gas-phase electron-impact dissociative ionization SiHFClBr + e⁻ → F⁺ + SiHClBr + 2e⁻
functional: ωB97M-V//ωB97X-D3(BJ)
remark: not checked against measurements
minimum energy thermochemically required for the reaction at 0 K: 24.02 eV

amorphous In-Ga-Zn oxide (In:Ga:Zn = 5:1:3), O atom (bonded to 4 In; to 3 In without the defect; 2.95 Å from the defect) at interstitial H (charge -1; as a hydroxyl; nearest metals In at 2.4 Å, In at 2.6 Å, In at 2.6 Å, Ga at 2.7 Å and In at 3.0 Å)
functional: LAK on r2SCAN geometries
remark: such values missed their lab check; a learned potential made the glass; the structure isn't a minimum in HSE06; it may ionize in a larger cell; metals trap two of the electrons, and in HSE06 such forms are almost never as stable as charge +1
C_Q (e²qQ/h) of ¹⁷O: 2.92 MHz

Mo(110)/a-Al2O3/Mo(110) MIM structure with 6.2 added oxygen atoms per nm², O atom (bonded to 4 Al at 1.82 to 2.14 Å; 4.4 Å into the amorphous Al2O3 from the electrode's outer plane) in a stack
functional: PBEsol ΔSCF on r2SCAN geometries
remark: atoms' shifts narrowly missed their lab check; one small model of the interface; the stack has a lower, rebuilt form; the shift's zero is unsure by a few tenths of an eV
O 1s binding energy shift relative to the average in amorphous Al2O3 at 3 to 5.5 Å from the metal: 1.15 eV
O 1s BE shift excluding final-state screening, referenced to the mean line of the amorphous Al2O3 region 3 to 5.5 Å from the metal: 1.11 eV
core-hole screening contribution to the O 1s shift with respect to the average line in the amorphous Al2O3 between 3 and 5.5 Å from the metal: 0.04 eV

cubic PtAl (space group P213, cubic), self-supporting film (orientation (110), thickness 0.69 nm), 12 atomic planes, both surfaces ending in Al 0.65 Å above the adjacent Al/Pt plane as cut, [001] transport direction, at 300 K
functional: RPBE on rescaled r2SCAN geometries
remark: not checked against measurements
ballistic conductance per unit width: 5.38 G₀/nm
area-normalized ballistic conductance: 0.597 ×10¹⁵ S/m²
bulk-normalized ballistic conductance per area: 2.57
conductivity ratio σ/σ_bulk assuming equal, constant relaxation times: 1.95

reaction Cu(OH)(g) + e⁻ → Cu(g) + OH⁺(g) + 2e⁻
functional: CCSD(T)//ωB97X-D3(BJ)
remark: not checked against measurements
minimum energy thermochemically required for the reaction at 0 K: 16.17 eV

bare ruthenium(0001), reaction Ru(EtCp)(NC4H4) → Ru(EtCp)* + NC4H4* (Ru(EtCp)(NC4H4) = (ethylcyclopentadienyl)(pyrrolyl)ruthenium) at a full inhibitor layer of bis(dimethylamino)dimethylsilane (bound by SiMe2(NMe2)2 → SiC6H17N2* + ½ H2; 1.9 per nm²), less one molecule per cell,, in-plane cell area 1.57 nm², pressure of the gas 10 Pa
functional: transition-state theory on optB88-vdW//r2SCAN+rVV10
remark: not checked against measurements; an unconfirmed saddle; with estimated vibrations
log10 of the site-normalized net reaction rate in s⁻¹ at 150 °C, with competing channels neglected: -3.8
log10 of the site-normalized net reaction rate in s⁻¹ at 250 °C, with competing channels neglected: -0.6
log10 of the site-normalized net reaction rate in s⁻¹ at 350 °C, with competing channels neglected: 0.6

CHNH2(ads) → CNH2(ads) + H(ads) on RhAl(110) with mixed Al/Rh termination
functional: RPBE//rev-vdW-DF2
activation energy from the adsorbed reactant: 0.76 eV

Al adatom on free-standing DV-graphene with 4 rim C atoms exchanged for O
functional: rev-vdW-DF2 on r2SCAN+rVV10 geometries
remark: not checked against measurements; a trap on the path costs more to leave
permeation barrier across the sheet, referenced to the landing site: 1.13 eV

gas-phase ligand exchange Sc(MeCp)3 + AlH3 → ScH(MeCp)2 + AlH2(MeCp)
functional: ωB97X-D3(BJ)
length of the newly formed Sc–H bond in the first product: 1.83 angstrom
first-product Mayer bond order for the newly created Sc–H bond: 0.97
net atomic charge of Sc in the first product by Hirshfeld partitioning: 0.39 e
r_Al–C (new bond in product 2): 2.22 angstrom
Mayer bond order of the new Al-C bond in the second product: 1.86
Hirshfeld partial charge q(Al) in the second product: 0.39 e

CHCHCHCC dissociation into CHCHCH and C2 on the Ni-terminated (100) surface of δ-Ni2Si (lattice axes b < a < c)
functional: RPBE//rev-vdW-DF2
remark: not checked against measurements
ΔEr (each adsorbed species calculated separately): 0.22 eV

4H-SiC (space group P63mc), Ti on Si's site next to a vacancy of C, on the hexagonal site of C and the quasi-cubic site of Si, net spin 0 μB at charge 0 and 1 μB at charge -1
functional: HISS + one-dimensional multiphonon theory with HSE06 coupling
remark: the spin is unsure; a lower electronic state was found; from an extrapolated curve; such values missed their lab check badly, and real capture can be far faster
direct nonradiative multiphonon electron capture cross section at T = 300 K, initial charge state 0: 7.5e-21 cm²

amorphous oxide with a metal composition of In:Ga:Zn = 2:2:1, In atom (bonded to 6 O at 2.16 to 2.30 Å), quenched, defect-free, sample ID 5
functional: HSE06 on r2SCAN geometries
remark: such values missed their lab check, which had only other elements; a learned potential made the glass
indium-115 quadrupolar coupling C_Q: -140 MHz

the gas-phase dissociative electron attachment e⁻ + AlH2(SMe) → AlH2 + SMe⁻
functional: r2SCAN-D4//ωB97X-D3(BJ)
remark: not checked against measurements
minimum energy thermochemically required for the reaction at 0 K: 2.03 eV

amorphous oxide with a metal composition of In:Ga:Zn = 2:1:3, O atom (bonded to 2 In, 1 Ga and 1 Zn; 3.91 Å from the defect) at an O vacancy holding one H (charge -1; as H on metal; the missing O was bonded to 1 In, 1 Ga and 2 Zn; nearest metals In at 1.9 Å, Ga at 1.9 Å, Zn at 2.4 Å, Zn at 2.4 Å and Zn at 3.4 Å)
functional: r2SCAN meta-GGA
remark: not checked against measurements; a learned potential made the glass; it may ionize in a larger cell; metals trap two of the electrons, and in HSE06 such forms are almost never as stable as charge +1; without the cell's charged background, about 0.2 eV higher per unit of positive charge; with the core hole its sign may differ
initial-state chemical shift of the O 1s binding energy from its mean in the defect-free film: 0.35 eV
change in the atom's initial-state O 1s binding energy on introducing the defect: -0.42 eV

gas-phase reaction Hf(OMe)3(OtBu) → Hf(OMe)2(OtBu) + OMe
functional: a collision-limit estimate on ωB97M-V//PBE0-D3(BJ)
remark: not checked against measurements
maximum possible log10 k∞ at 200 °C, k∞ in s⁻¹: -33.2
maximum possible log10 k∞ at 300 °C, k∞ in s⁻¹: -23.8
maximum possible log10 k∞ at 400 °C, k∞ in s⁻¹: -17.2

reaction Ru(CO)2(NH3)(g) + e⁻ → Ru(CO)2⁻(g) + NH3⁺(g) + e⁻
functional: PBE0-D3(BJ)//ωB97X-D3(BJ)
remark: not checked against measurements
minimum energy thermochemically required for the reaction at 0 K: 10.07 eV

amorphous oxide with a metal composition of In:Ga:Zn = 3:1:1, O atom (bonded to 1 In and 2 Ga; 3.60 Å from the defect) at an O vacancy (charge +2; the missing O was bonded to 3 In and 1 Ga; nearest metals Ga at 2.1 Å, In at 2.5 Å, In at 2.5 Å, In at 2.7 Å and In at 3.3 Å)
functional: r2SCAN meta-GGA
remark: such values missed their lab check; a learned potential made the glass
C_Q (e²qQ/h) of ¹⁷O: 4.89 MHz
quadrupole asymmetry parameter η: 0.62

amorphous Ga-Zn-O with Ga:Zn = 5:1, O atom (bonded to 3 Ga and 1 Zn; 2.59 Å from the defect) at an O vacancy holding one H (charge -1; as H on metal; the missing O was bonded to 3 Ga; nearest metals Ga at 1.5 Å, Ga at 1.7 Å, Ga at 2.1 Å, Ga at 3.2 Å and Ga at 3.4 Å)
functional: LAK on r2SCAN geometries
remark: such values missed their lab check; a learned potential made the glass; metals trap two of the electrons, and in HSE06 such forms are almost never as stable as charge +1
C_Q (e²qQ/h) of ¹⁷O: 1.31 MHz

bare copper(111), reaction NMe3 → C3H8N* + H* (by C-H scission; NMe3 = trimethylamine), in-plane cell area 0.88 nm², pressure of the gas 10 Pa
functional: transition-state theory on rev-vdW-DF2//r2SCAN+rVV10
remark: this method missed its lab check on sticking probabilities
Arrhenius Ea of the reaction from the adsorbed state at 250 °C: 0.96 eV
log10 of the rate constant from the adsorbed state in s⁻¹ at 250 °C: 4.4
log10(k_−1/s⁻¹) for the reverse step at 250 °C: 11.2
log10 of the reaction probability at 250 °C: -5.6

wurtzite GaN with 16.7% Ca and 16.7% Ti on the cation sublattice, (0001) thin film under 0% biaxial strain, one quasirandom Ga32Ca8Ti8N48 supercell
functional: r2SCAN+rVV10
remark: not checked against measurements
lattice constant a: 3.300 angstrom
unit-cell edge c: 5.244 angstrom

tetragonal P42/nmc ZrO2 with Nb substituting 6.25% of the cation sites and N substituting 3.12% of the anion sites, no applied stress, one SQS realization with cell contents Zr30Nb2O62N2
functional: DFT (PBEsol)
remark: not checked against measurements
average high-frequency dielectric constant ε∞: 5.78

gas-phase reaction IrHF2 → IrF + HF
functional: transition-state theory on ωB97M(2)//PBE0-D3(BJ)
remark: not checked against measurements; the saddle lies below the separated products; spin-orbit coupling is treated only roughly
decadic logarithm of k∞ in s⁻¹ at a temperature of 200 °C: -7.0
decadic logarithm of k∞ in s⁻¹ at a temperature of 300 °C: -3.0
decadic logarithm of k∞ in s⁻¹ at a temperature of 400 °C: -0.1

orthorhombic Hf0.5Zr0.5O2(100) on amorphous SiO2, O atom (bonded to 2 Hf at 2.11 to 2.27 Å and 2 Zr at 2.15 to 2.22 Å; 2.5 Å from the defect's centre; 5.0 Å into the orthorhombic Hf0.5Zr0.5O2 from the interface) at an O vacancy (charge 0; 5.7 Å into the orthorhombic Hf0.5Zr0.5O2 from the interface) in a stack
functional: r2SCAN ΔSCF on HSE06 geometries
remark: atoms' shifts narrowly missed their lab check; one small model of the interface; the alloy is an ordered stand-in
core-level O 1s binding-energy shift (relative to the mean line inside the orthorhombic Hf0.5Zr0.5O2 without the defect): 0.12 eV

amorphous Al2O3 on amorphous InGa3Zn2O8, Zn atom (bonded to 3 O at 1.87 to 1.98 Å; 3.3 Å into the amorphous InGa3Zn2O8 from the interface) in a stack
functional: PBEsol ΔSCF on HSE06 geometries
remark: atoms' shifts narrowly missed their lab check; one small model of the interface
Zn 2p binding energy shift relative to the average inside the amorphous InGa3Zn2O8: 0.00 eV
Zn 2p binding-energy shift in the initial-state approximation, referenced to the mean line inside the amorphous InGa3Zn2O8 layer: 0.20 eV
Zn 2p binding-energy shift due to final-state effects (reference: average line inside the amorphous InGa3Zn2O8 film): -0.20 eV

TiN(111), with a full layer of O in the places of the next N, after adsorbing 19.4 F per nm², 0.93 nm^2 surface supercell
functional: rev-vdW-DF2//r2SCAN+rVV10
remark: a rebuilt layer, which a real surface needn't reach
WF: 7.37 eV
work function change upon surface modification: 1.56 eV

reaction NiCp(NO)* → Ni(Cp)* + NO* on Ni/Si-terminated NiSi(010) (axes b < a < c)
functional: optB88-vdW//rev-vdW-DF2
remark: this method puts whole depositions too far uphill
ΔEr (each adsorbed species calculated separately): -0.61 eV

the reaction CCO* → C2* + O* on Ir(211)
functional: optB88-vdW//rev-vdW-DF2
remark: not checked against measurements
ΔEr (each adsorbed species calculated separately): -0.33 eV

O_Ru defect 2.2 Å beneath the CsCl-type RuSi(110) surface with mixed Ru/Si termination, O moves off-site on relaxation
functional: RPBE on rescaled rev-vdW-DF2 geometries
remark: the same calculation in rev-vdW-DF2 missed its lab check on pure metals; metastable, as the impurity lies over 1 eV lower away from the site
incorporation energy of O in place of Ru (vs. gaseous H2O less H2 for O, crystalline Ru for the removed atom): 3.69 eV
energy change on moving the impurity to this site from an equivalent site 4.2 Å below the surface: -0.35 eV

BCl3 on β-Si3N4(0001) with surface coverages of 6.0 OH/nm² and 6.0 NH/nm², intact molecule, surface coverage 0.67 nm^-2
functional: ωB97M-V//r2SCAN+rVV10
remark: not checked against measurements; the surface is metastable, as it has a lower form; a bond of the surface opens
electronic adsorption energy ΔE_ads, exothermic negative: -1.19 eV

anti-aligned HfSe2 bilayer in the AbC AcB registry, under +4% biaxial strain, stacking listed bottom to top, anions in uppercase
functional: HSE06-D3(BJ) on r2SCAN+rVV10 geometries
remark: not checked against measurements
out-of-plane potential difference (top minus bottom, in vacuum): 24.1 mV

rhombohedral ZnInGaO4 (space group R3m, rhombohedral), substitutional Na impurity at the In site, ordered structure, charge state -2, phonon-carrier scattering neglected, defect concentration 1×10²⁰ cm⁻³, directionally averaged
functional: HSE06 (partly with r2SCAN force constants) + T-matrix and Boltzmann transport
remark: the same calculation in r2SCAN missed its lab check on dopants that give free carriers; the defect's scattering is probably a little low; the change in the bonds probably reaches beyond the atoms calculated; the real, disordered material conducts heat much less well
lattice thermal conductivity κL at 200 K: 34.8 W m-1 K-1
lattice thermal conductivity κL at 400 K: 15.7 W m-1 K-1
lattice thermal conductivity κL at 600 K: 10.2 W m-1 K-1

CFCl2Br → CFCl2 + Br (gas phase)
functional: B2GP-PLYP-D3(BJ)//ωB97X-D3(BJ)
remark: not checked against measurements
dissociation energy at 0 K: 2.44 eV